Computed values

With BLYP+D3(BJ), we obtain for tetragonal Ba2AgSbO6 (space group I4/m) (remark: doubtful) a harmonic mean of the directional hole effective masses of 2.297 m_0.